Simulation summary

According to RPBE//rev-vdW-DF2, CH3C(O)2CHC(CH2)O* + O* -> CH3C(O)2CHC(CH)O* + OH* on Ru (10-15) (remark: not checked against measurements) has a reaction energy with each species adsorbed separately of 0.66 eV.

At the rev-vdW-DF2//r2SCAN+rVV10 level, the reaction F* + Hf(NMe2)4 → NMe2* + HfF(NMe2)3 (Hf(NMe2)4 = tetrakis(dimethylamido)hafnium) on amorphous Si3N4 surface with 4.3 F atoms and 4.3 NH groups per nm² (in-plane cell area 1.16 nm²) (remark: not checked against measurements; its edge-sharing tetrahedra may be unusually reactive; one patch of a glass that a learned potential made; the gaseous product is hardly bound there; the slab has a lower form) shows a reaction energy with the products still adsorbed, referenced to the separated reactants of -0.25 eV.

At the r2SCAN+rVV10 level, the reaction RuCp2 → C10H9Ru* + H* (dissociative adsorption) on Ir(111), with a quarter layer of O in fcc hollows (2×2) (1.02 nm² cell) (remark: not checked against measurements) shows a reaction energy ΔE, separated reactants → product of -1.31 eV and an energy change from the separated reactants to the product, at the best site located of -1.40 eV.

According to rev-vdW-DF2, the AlI3* + ScBr3* → AlBrI3* + ScBr2* step on the (111) surface of Al3Sc with mixed Al/Sc termination (remark: this method puts whole depositions too far uphill) has a reaction energy with each species adsorbed separately of 1.55 eV.

At the optB88-vdW//r2SCAN+rVV10 level, the reaction Mo(cht)(CO)3 → Mo(cht)(CO)2* + CO (Mo(cht)(CO)3 = tricarbonyl(cycloheptatriene)molybdenum) on TiN(111) with θ(O) = 1 at the next N sites and θ(H) = 1/3 on top of the O (in-plane cell area 0.93 nm²) (remark: not checked against measurements) shows a reaction energy with the products still adsorbed, referenced to the separated reactants of 0.18 eV, a ΔEr for non-interacting reactants going to non-interacting products of 0.55 eV and a desorption energy of the gaseous by-product of 0.37 eV.

According to rev-vdW-DF2//r2SCAN+rVV10, the reaction O-H* + MoCl5 → O-MoCl4* + HCl on amorphous HfO2 film surface with an areal OH density of 6.7/nm² (in-plane cell area 1.19 nm²) (remark: not checked against measurements; one patch of a glass that a learned potential made; other bonds change too) has a reaction energy with the products still adsorbed, referenced to the separated reactants of -1.87 eV, a ΔEr for non-interacting reactants going to non-interacting products of -1.34 eV and a desorption energy of the gaseous by-product of 0.53 eV.

At the HSE06-D3(BJ)//r2SCAN+rVV10 level, the reaction O-SiMe3* + OH → O-SiMe2(CH2)* + H2O (hydrogen abstraction by a radical; following O-H* + SiMe3(NMe2) → O-SiMe3* + HNMe2; the grafted Si is bonded to one O of the surface) on OH-terminated α-cristobalite SiO2(101), 4.9 single SiOH/nm² (in-plane supercell area 1.63 nm²) (remark: not checked against measurements) shows an energy change on going from the separated reactants to the separated products of -0.75 eV, an E(adsorbed products) − E(separated reactants), before desorption of -0.86 eV and a desorption energy of the gaseous product of 0.11 eV.

According to RPBE//rev-vdW-DF2, cyclo[CH(SiH)CHCHCHCH]* → cyclo[CH(Si)CHCHCHCH]* + H* on δ-Ni2Si(100) with Ni termination, lattice axes ordered b < a < c (remark: not checked against measurements) has a reaction energy with each species adsorbed separately of -0.19 eV.

According to rev-vdW-DF2 on r2SCAN+rVV10 geometries, the reaction P=O + H2O → P(OH)-OH of one molecule with one P=O bond in phosphosilicate glass (P/Si molar ratio 0.125, simulated as Si32P4O74) (at one 1.45 Å bond picked for a low transition state and for a low product, with the attacked P bonded to 4 O, and the double bond's O to 1 P) (remark: the same calculation in r2SCAN+rVV10 missed its lab check on reaction energies; the glass is a bond-switching model) has a reaction energy ΔE referenced to the isolated molecule and the bare glass, negative if favorable of -0.08 eV.

At the optB88-vdW//rev-vdW-DF2 level, the Langmuir–Hinshelwood step NH* + O* → OH* + N* on Si-terminated CoSi2(111) (remark: not checked against measurements; the surface itself rearranges) shows a reaction energy with each species adsorbed separately of 0.42 eV.

At the RPBE//rev-vdW-DF2 level, the dissociation of adsorbed CHCHCHCC into adsorbed C2H2 and CHCC on the Si-terminated NbSi2(10-12) surface (remark: not checked against measurements; the surface itself rearranges) shows a reaction energy with each species adsorbed separately of 0.23 eV.

According to RPBE//rev-vdW-DF2, the reaction Ir(acac)(CO)2* → Ir(CH3C(O)CHC(CH2)O)(CO)2* + H* on Si-terminated IrSi(011) (axes b < a < c) (acac: acetylacetonate) (remark: this method puts whole depositions too far uphill; a bond is so stretched that an adsorbate may be little more than its pieces) has a reaction energy with each species adsorbed separately of -0.41 eV.

At the RPBE//rev-vdW-DF2 level, SiCl3N(CH3)2 dissociation into N(CH3)2 and SiCl3 on the Si-terminated (011) surface of PtSi (lattice axes b < a < c) (remark: not checked against measurements) shows a reaction energy with each species adsorbed separately of -1.39 eV.

According to optB88-vdW//rev-vdW-DF2, Al(N(CH3)2)3* decomposition to Al(N(CH3)2)2* and N(CH3)2* on the Al/Co-terminated (110) surface of CoAl (remark: this method puts whole depositions too far uphill) has a reaction energy with each species adsorbed separately of 0.05 eV.

According to RPBE//rev-vdW-DF2, the reaction CH2CHC* → CHCHC* + H* on Mo(321) (remark: not checked against measurements) has a reaction energy with each species adsorbed separately of -0.40 eV.

According to rev-vdW-DF2, the decomposition of adsorbed MoO2(NH2) to adsorbed MoO2 and NH2 over the Mo/N-terminated (001) surface of β-Mo2N (remark: this method puts whole depositions too far uphill) has a reaction energy with each species adsorbed separately of -0.03 eV.

At the rev-vdW-DF2 level, the reaction MoBr2* → MoBr* + Br* on Si-terminated tetragonal MoSi2(112) (remark: this method puts whole depositions too far uphill) shows a reaction energy with each species adsorbed separately of -0.04 eV.

At the RPBE//rev-vdW-DF2 level, the reaction Ta(CH3)* → Ta* + CH3* on Si-terminated TaSi2(10-12) (remark: this method puts whole depositions too far uphill) shows a reaction energy with each species adsorbed separately of 0.67 eV.

At the ωB97M-V//r2SCAN+rVV10 level, the etch step (*Si)2(*SiH)SiH + F2(g) → (*Si)2(*SiH)SiF + HF(g) (F2 replacing H) on silicon (100)-(2×1) with a single hydrogen on each dimer atom (1.18 nm² slab cell) (remark: not checked against measurements) shows an energy change of reaction, separated reactants to products after desorption of -6.72 eV, an energy of the adsorbed products relative to the separated reactants, before desorption of -7.10 eV and a product desorption energy of 0.38 eV.

At the rev-vdW-DF2 level, the reaction Al(C2H5)3* + Ti(N(CH3)2)2Cl2* → Al(C2H5)3Cl* + Ti(N(CH3)2)2Cl* on Al-terminated γ-TiAl(110) (remark: this method puts whole depositions too far uphill) shows a reaction energy with each species adsorbed separately of 0.28 eV.

At the HSE06-D3(BJ)//r2SCAN+rVV10 level, the reaction O-H* + O-Hf(NEtMe)3* → (O)2Hf(NEtMe)2* + HNEtMe (later ligand exchange; following O-H* + Hf(NEtMe)4 → O-Hf(NEtMe)3* + HNEtMe; the grafted Hf is bonded to two O of the surface) on OH-covered a-InGaZnO4 with 6.9 OH nm⁻² (in-plane supercell area 1.16 nm²) (remark: not checked against measurements; may be largely strain; one patch of a glass that a learned potential made; other bonds change too) shows an energy change of reaction, final state = separated products of 2.34 eV and a desorption energy of the gaseous product of 2.34 eV.

At the rev-vdW-DF2 level, AlCl2(ads) → AlCl(ads) + Cl(ads) on Al-terminated Al3Ti(110) (remark: this method puts whole depositions too far uphill) shows a reaction energy with each species adsorbed separately of 0.34 eV.

According to RPBE//rev-vdW-DF2, HCl* dissociation to Cl* and H* on the Co(0001) surface (remark: not checked against measurements) has a reaction energy with each species adsorbed separately of -1.57 eV.

According to rev-vdW-DF2//r2SCAN+rVV10, the reaction Si(nPr)(OMe)3 → Si(nPr)(OMe)2* + OMe* (Si(nPr)(OMe)3 = trimethoxy(propyl)silane) on hydroxylated m-ZrO2(-111) with 4.5 bridging OH/nm² (in-plane cell area 1.33 nm²) (remark: not checked against measurements) has a reaction energy with the products still adsorbed, referenced to the separated reactants of -1.50 eV.

At the RPBE//rev-vdW-DF2 level, CH2OH(a) → CH2(a) + OH(a) on the rhodium (111) surface (remark: not checked against measurements) shows a reaction energy with each species adsorbed separately of -0.03 eV.

At the RPBE//rev-vdW-DF2 level, the surface step CH3C(ads) → CH2C(ads) + H(ads) on CsCl-structured RuSi(110) with mixed Ru/Si termination (remark: not checked against measurements) shows a reaction energy with each species adsorbed separately of 0.19 eV.

According to rev-vdW-DF2, the reaction C2H2* → 2 CH* on Ni/Si-terminated NiSi(010) (axes b < a < c) (remark: not checked against measurements) has a reaction energy with each species adsorbed separately of 0.01 eV.

According to r2SCAN+rVV10, the reaction [C4H9S]* + Ru(tmm)(CO)3 → [C4H9S]Ru(tmm)(CO)2* + CO (Ru(tmm)(CO)3 = tricarbonyl(trimethylenemethane)ruthenium) at a full inhibitor layer of butanethiol (bound by BuSH + OH* → C4H9S* + H2O; 2.7 per nm²) on amorphous TiO2 with 4.1 OH per nm² (1.46 nm² cell) (remark: not checked against measurements; one patch of a glass that a learned potential made) has a reaction energy with the products still adsorbed, referenced to the separated reactants of 0.38 eV and a ΔEr for non-interacting reactants going to non-interacting products of 0.34 eV.

At the optB88-vdW//rev-vdW-DF2 level, the reaction Ta((CH3)3CNH)(NH2)* → Ta((CH3)3CN)(NH2)* + H* on N-terminated ε-TaN(10-11) (remark: this method puts whole depositions too far uphill) shows a reaction energy with each species adsorbed separately of -1.14 eV.

According to rev-vdW-DF2, the reaction Rh(CH2CHCH2)3* + H* → Rh(CH2CHCH2)2* + CH3CHCH2* on Si-terminated MnP-type RhSi(011) (axes b < a < c) (remark: this method puts whole depositions too far uphill) has a reaction energy with each species adsorbed separately of -2.28 eV.

At the rev-vdW-DF2 level, the reaction CH3CH2CH2CH* → CH3CH2CH2C* + H* on Co/Si-terminated CoSi(100) (remark: not checked against measurements) shows a reaction energy with each species adsorbed separately of 0.20 eV.

According to HSE06-D3(BJ)//r2SCAN+rVV10, the reaction OH* + aniline → NHPh* + H2O on amorphous Al2O3 film surface with an areal OH density of 7.2/nm² (in-plane cell area 1.11 nm²) (remark: not checked against measurements; one patch of a glass that a learned potential made; the slab has a lower form) has a reaction energy with the products still adsorbed, referenced to the separated reactants of -0.44 eV, a ΔEr for non-interacting reactants going to non-interacting products of 0.16 eV and a desorption energy of the gaseous by-product of 0.60 eV.